Calculated properties

1. free-standing (211) slab of antipolar orthorhombic (Pbca) Hf0.5Zr0.5O2 with 5 cation layers, indexed on a 10.0 × 5.2 × 5.1 Å cell, Hf and Zr in alternate planes, with 3 HF taken up on each face per 90 Å² cell: r2SCAN on r2SCAN+rVV10 geometries (remark: not checked against measurements) γ_surf (mean of both faces, relative to the crystal and free HF at 0 K) 0.22 J/m2, energy with respect to the bulk monoclinic (P21/c) phase and isolated HF at 0 K 104.1 meV per cation, ΔE_bulk of the parent phase relative to the m-phase (P21/c) 40.9 meV per cation, adsorption energy per HF relative to the bare film (negative if favorable) -2.032 eV
2. rutile TiO2, vacancy on the O sublattice, charge 0, spin 1, about C1 symmetry, nucleus: Ti with 6 O at 1.98 to 2.05 Å, 7.52 Å from the atom with the most spin: DD-PBE0 on HSE06 geometries (remark: hardly checked against measurements for such a metal; much of the isotropic part may be the PAW potential's error; the orbital term is left out, and may be large) isotropic hyperfine parameter a for ⁴⁷Ti 11.2 MHz